Simulation summary

Ca2Pt2Ge [C2/c], r2SCAN structure, axes b < c < a by r2SCAN + SOC + Boltzmann transport with a constant relaxation time (remark: the same calculation in r2SCAN missed its lab check on Hall coefficients for a constant mean free path; the mean Hall coefficient's sign depends on the scattering that is assumed; so anisotropic that a polycrystal's value can lie far from the mean) → ordinary weak-field Hall coefficient at 295 K (negative if electron-like) (averaged over directions) 1.31 ×10⁻¹⁰ m³/C
BaCd11 [I4_1/amd], r2SCAN-optimized geometry by LAK + Boltzmann transport with a constant mean free path (remark: the same calculation in r2SCAN missed its lab check; the mean Hall coefficient's sign depends on the scattering that is assumed) → ordinary weak-field Hall coefficient at 295 K (negative if electron-like) (field along a) 2.88 ×10⁻¹⁰ m³/C, ordinary weak-field Hall coefficient at 295 K (negative if electron-like) (field along c) -4.50 ×10⁻¹⁰ m³/C, ordinary weak-field Hall coefficient at 295 K (negative if electron-like) (averaged over directions) 0.419 ×10⁻¹⁰ m³/C
CoGa5Y [P4/mmm], r2SCAN-optimized geometry by r2SCAN + Boltzmann transport with a constant relaxation time (remark: this method missed its lab check on Hall coefficients for a constant mean free path; the mean Hall coefficient's sign depends on the scattering that is assumed) → ordinary weak-field Hall coefficient at 295 K (negative if electron-like) (field along a) 0.556 ×10⁻¹⁰ m³/C, ordinary weak-field Hall coefficient at 295 K (negative if electron-like) (field along c) -2.42 ×10⁻¹⁰ m³/C, ordinary weak-field Hall coefficient at 295 K (negative if electron-like) (averaged over directions) -0.438 ×10⁻¹⁰ m³/C
Li2MgTl [Fm-3m], r2SCAN-optimized geometry by r2SCAN + Boltzmann transport with a constant mean free path (remark: this method missed its lab check) → ordinary weak-field Hall coefficient at 295 K (negative if electron-like) 0.876 ×10⁻¹⁰ m³/C
Bi2Te3-type In2Te3 [R-3m], r2SCAN structure by HSE06 + Boltzmann transport with a constant relaxation time (remark: the same calculation in r2SCAN missed its lab check on Hall coefficients for a constant mean free path; without dispersion, so weakly bound layers or chains may lie too far apart; so anisotropic that a polycrystal's value can lie far from the mean) → ordinary weak-field Hall coefficient at 295 K (negative if electron-like) (field along a) -79.8 ×10⁻¹⁰ m³/C, ordinary weak-field Hall coefficient at 295 K (negative if electron-like) (field along c) -91.7 ×10⁻¹⁰ m³/C, ordinary weak-field Hall coefficient at 295 K (negative if electron-like) (averaged over directions) -83.8 ×10⁻¹⁰ m³/C
BaMg2Si2 [I4/mmm], r2SCAN-optimized geometry by LAK + Boltzmann transport with a constant mean free path (remark: the same calculation in r2SCAN missed its lab check) → ordinary weak-field Hall coefficient at 295 K (negative if electron-like) (field along a) 56.9 ×10⁻¹⁰ m³/C, ordinary weak-field Hall coefficient at 295 K (negative if electron-like) (field along c) -20.5 ×10⁻¹⁰ m³/C, ordinary weak-field Hall coefficient at 295 K (negative if electron-like) (averaged over directions) 31.1 ×10⁻¹⁰ m³/C
LuPdSn [P-62m], r2SCAN-optimized geometry by r2SCAN + Boltzmann transport with a constant mean free path (remark: this method missed its lab check; so anisotropic that a polycrystal's value can lie far from the mean) → ordinary weak-field Hall coefficient at 295 K (negative if electron-like) (field along a) 1.17 ×10⁻¹⁰ m³/C, ordinary weak-field Hall coefficient at 295 K (negative if electron-like) (field along c) 24.0 ×10⁻¹⁰ m³/C, ordinary weak-field Hall coefficient at 295 K (negative if electron-like) (averaged over directions) 8.76 ×10⁻¹⁰ m³/C
Ga3Ta5 [I4/mcm], r2SCAN-optimized geometry by HSE06 + Boltzmann transport with a constant mean free path (remark: the same calculation in r2SCAN missed its lab check; so anisotropic that a polycrystal's value can lie far from the mean) → ordinary weak-field Hall coefficient at 295 K (negative if electron-like) (field along a) 7.70 ×10⁻¹⁰ m³/C, ordinary weak-field Hall coefficient at 295 K (negative if electron-like) (field along c) 5.49 ×10⁻¹⁰ m³/C, ordinary weak-field Hall coefficient at 295 K (negative if electron-like) (averaged over directions) 6.96 ×10⁻¹⁰ m³/C
Ca5CdCu2 [I4/mcm], r2SCAN-optimized geometry by r2SCAN + SOC + Boltzmann transport with a constant mean free path (remark: the same calculation in r2SCAN missed its lab check; a component's sign depends on the scattering that is assumed) → ordinary weak-field Hall coefficient at 295 K (negative if electron-like) (field along a) -0.723 ×10⁻¹⁰ m³/C, ordinary weak-field Hall coefficient at 295 K (negative if electron-like) (field along c) -0.190 ×10⁻¹⁰ m³/C, ordinary weak-field Hall coefficient at 295 K (negative if electron-like) (averaged over directions) -0.545 ×10⁻¹⁰ m³/C
HfTe3 [P21/m], r2SCAN structure, axes b < a < c by PBEsol + Boltzmann transport with a constant mean free path (remark: the same calculation in r2SCAN missed its lab check; without dispersion, so weakly bound layers or chains may lie too far apart; so anisotropic that a polycrystal's value can lie far from the mean; numerically unsure, as it hardly conducts in one direction) → ordinary weak-field Hall coefficient at 295 K (negative if electron-like) (averaged over directions) -10.4 ×10⁻¹⁰ m³/C
Pt5SiTl [P4/mmm], r2SCAN-optimized geometry by PBEsol + Boltzmann transport with a constant relaxation time (remark: the same calculation in r2SCAN missed its lab check on Hall coefficients for a constant mean free path) → ordinary weak-field Hall coefficient at 295 K (negative if electron-like) (field along a) 5.70 ×10⁻¹⁰ m³/C, ordinary weak-field Hall coefficient at 295 K (negative if electron-like) (field along c) 2.30 ×10⁻¹⁰ m³/C, ordinary weak-field Hall coefficient at 295 K (negative if electron-like) (averaged over directions) 4.56 ×10⁻¹⁰ m³/C
B1 CTi, r2SCAN-optimized geometry by LAK + Boltzmann transport with a constant relaxation time (remark: the same calculation in r2SCAN missed its lab check on Hall coefficients for a constant mean free path; the mean Hall coefficient's sign depends on the scattering that is assumed) → ordinary weak-field Hall coefficient at 295 K (negative if electron-like) -1.16 ×10⁻¹⁰ m³/C
AuMg3 [P6_3cm], r2SCAN-optimized geometry by PBEsol + Boltzmann transport with a constant mean free path (remark: the same calculation in r2SCAN missed its lab check; a component's sign depends on the scattering that is assumed; may not be converged) → ordinary weak-field Hall coefficient at 295 K (negative if electron-like) (field along a) 1.47 ×10⁻¹⁰ m³/C, ordinary weak-field Hall coefficient at 295 K (negative if electron-like) (field along c) -0.424 ×10⁻¹⁰ m³/C, ordinary weak-field Hall coefficient at 295 K (negative if electron-like) (averaged over directions) 0.836 ×10⁻¹⁰ m³/C
Al7Au3Lu [R-3c], r2SCAN-optimized geometry by r2SCAN + Boltzmann transport with a constant relaxation time (remark: this method missed its lab check on Hall coefficients for a constant mean free path; so anisotropic that a polycrystal's value can lie far from the mean) → ordinary weak-field Hall coefficient at 295 K (negative if electron-like) (field along a) 8.30 ×10⁻¹⁰ m³/C, ordinary weak-field Hall coefficient at 295 K (negative if electron-like) (field along c) 0.930 ×10⁻¹⁰ m³/C, ordinary weak-field Hall coefficient at 295 K (negative if electron-like) (averaged over directions) 5.85 ×10⁻¹⁰ m³/C
AsCdPd5 [P4/mmm], r2SCAN-optimized geometry by LAK + Boltzmann transport with a constant mean free path (remark: the same calculation in r2SCAN missed its lab check; a component's sign depends on the scattering that is assumed) → ordinary weak-field Hall coefficient at 295 K (negative if electron-like) (field along a) 3.47 ×10⁻¹⁰ m³/C, ordinary weak-field Hall coefficient at 295 K (negative if electron-like) (field along c) 0.433 ×10⁻¹⁰ m³/C, ordinary weak-field Hall coefficient at 295 K (negative if electron-like) (averaged over directions) 2.46 ×10⁻¹⁰ m³/C
NaAg2 [Fd-3m], r2SCAN structure by LAK + Boltzmann transport with a constant relaxation time (remark: the same calculation in r2SCAN missed its lab check on Hall coefficients for a constant mean free path) → ordinary weak-field Hall coefficient at 295 K (negative if electron-like) -1.05 ×10⁻¹⁰ m³/C